orthorhombic AgSeTeY in No. 35 by optB88-vdW -> electron band mass 0.36 m0
orthorhombic C₃Ge₇ in No. 44 by PET-OMat-S (machine-learned potential) -> enthalpy of formation 0.53 eV atom⁻¹
tetragonal LuNNiSi in No. 129 by HSE06 (remark: doubtful: it includes the strain energy of another functional's geometry) -> enthalpy of formation -1.13 eV atom⁻¹
Hg3AsClI2 in Pm by PET-MAD-S 1.6 (machine-learned potential) -> enthalpy of formation -0.43 eV atom⁻¹
orthorhombic GeSSeSn in No. 59, under an applied pressure of 1.5 GPa by PBEsol -> volume per atom 22.1 Å^3/atom
trigonal AlGaNP in No. 156, -2.25% axial strain in the [112̄0] direction by rSCAN -> E(ε) − E(0) 4.303 meV per atom, applied uniaxial stress (σ > 0 for tension) -4.173 GPa
orthorhombic AuCuMg₆Zn₄ in No. 44 by SevenNet-0 (machine-learned potential) -> volume per atom 17.6 Å^3/atom
hexagonal InYZr in No. 194 by r²SCAN -> ρλ product along [001] 6.732 10⁻¹⁶ Ω m²
tetragonal EuIr₂Ti₂ in No. 139 by r²SCAN -> electronic DOS in a window of about ±0.2 eV centered on the Fermi energy 1.137 states/eV per atom, spin polarisation in the vicinity of the Fermi level 46.92 %, arithmetic mean of the Voigt and Reuss shear moduli 33.56 GPa, Young's modulus E in the Hill approximation 93.01 GPa, second-order elastic constant C11 164.6 GPa, second-order elastic constant C12 128.1 GPa
orthorhombic CdPbSTe in No. 25 by r2SCAN0 -> calculated Eg^dir 1.482 eV
rhombohedral F₆NiPd in No. 148 by PBEsol+SOC -> net magnetic moment μ 0.25 Bohr magnetons per atom [expt.: saturation moment per atom = 0.177 μB (LiSbF6 type, 4.2 K, magnetization vs 1/H)]
orthorhombic AlGa₂Mo₃Sb₃ in No. 42, -1.6% (100) biaxial strain by PBEsol+DMFT -> largest lasting magnetic moment of any d shell in the paramagnetic regime 0.047 Bohr magnetons, largest instantaneous d-shell magnetic moment 1.715 Bohr magnetons, mass enhancement m*/m 1.083
monoclinic HfHgLaSb₃ in No. 11 by r²SCAN -> enthalpy of formation -0.68 eV atom⁻¹
monoclinic As₂Ga₂InSb in No. 8 by LDA -> enthalpy of formation -0.21 eV atom⁻¹
Mg2Ge2PBi2As in C2 by HSE06 (remark: doubtful: it includes the strain energy of another functional's geometry) -> enthalpy of mixing ΔH_mix from the C2 end members Mg₂Ge₂PAs₃ and Mg₂Ge₂PBi₃ 32.98 meV per atom
monoclinic Bi₂F₈Hg in No. 12 by WC (remark: doubtful: it relaxed to a cell whose proportions differ from the given one's by over 8%; without LO-TO splitting) -> highest phonon wavenumber at q = 0 (without LO–TO splitting) 488 1/cm
tetragonal Au₂BaSc in No. 123 by PBEsol -> bulk resistivity × MFP, basal plane 12.36 10⁻¹⁶ Ω m², ρλ product along [001] 10.28 10⁻¹⁶ Ω m²
trigonal InLaSrZn₃ in No. 156 by r²SCAN -> enthalpy of formation -0.42 eV atom⁻¹
GaAl5As6 in P-4m2, on the lattice of GaAl5P6 by B1WC -> calculated Eg^dir 1.962 eV
K4Na2AsP in P-6m2 by r²SCAN -> reciprocal of the direction-averaged inverse hole effective mass 0.901 m0
rhombohedral BTe in No. 160 by rev-vdW-DF2 (remark: doubtful: two programs disagree under rev-vdW-DF2) -> calculated energy band gap 1.33 eV
CaCu2O3 in Pmmn by optB88-vdW -> calculated energy band gap 0.00 eV
Cu2ZnSiSe4 in I-42m by HSE06 -> calculated Eg^dir 1.566 eV [expt.: Cu2ZnSiSe4 (wurtz-stannite, Pmn21): smallest direct gap = 2.35 eV (300 K)]
cubic CuIrSc₂ in No. 225, (110) biaxial strain, ε∥ = +2.4%, ε⊥ = 0 by PBEsol (remark: without LO-TO splitting) -> highest phonon wavenumber at q = 0 (without LO–TO splitting) 256 1/cm